Calculated properties

formula; space group; functional; shear modulus μ [GPa]; tensile modulus [GPa]
Zr2Be2Pb; Cmmm; r2SCAN meta-GGA; 74; 180
rhombohedral La7Ta3W4O30; #146; r2SCAN+rVV10; 61; 156
hexagonal Sc5Pb3; #193; r2SCAN+rVV10; 52; 126
hexagonal Sc4AlN3; #194; r2SCAN meta-GGA; 111; 267
Ba4MnRe2O12; R-3m; r2SCAN meta-GGA; 50; 130
orthorhombic RbAlF4; #59; r2SCAN meta-GGA; 35; 85
orthorhombic TiGe; #62; DFT-LDA; 86; 216
tetragonal CaB4; #127; r2SCAN+rVV10; 123; 290
cubic Sc2Rh6P; #225; r2SCAN meta-GGA; 65; 175
triclinic ordered SrLa4Ge0.5Si2.5O13; #1; r2SCAN meta-GGA; 55; 143
SrBi3; Pm-3m; GGA-PBEsol; 16; 42
Na3CrF6; P21/c; r2SCAN+U; 28; 72
Na2Ti3O7; P21/m; r2SCAN+rVV10; 47; 124
orthorhombic CsTmZnTe3; #63; r2SCAN+rVV10; 16; 39
tetragonal Zr4PtGa; #97; r2SCAN meta-GGA; 24; 68
Zn2SiS4; I-4; r2SCAN+rVV10; 34; 85